Simulation summary

formula & symmetry & functional & computed minimum direct energy gap [eV] \\
\hline
ZnHgCa$_{2}$Se$_{4}$ & #160 & evGW0@r2SCAN & 1.582 \\